First-principles data

* In4Ga4SSe7 [#6]: LDA (remark: doubtful: it includes the strain energy of another functional's geometry) formation enthalpy -0.51 eV atom⁻¹
* Zr2Si3O10 [#5]: MACE-MPA-0 (machine-learned potential) formation enthalpy -3.04 eV atom⁻¹
* Ba3Cd3SiGe2 [#155]: GGA-PBE formation enthalpy -0.42 eV atom⁻¹
* cubic Ni4N: GGA-PBE formation enthalpy 0.09 eV atom⁻¹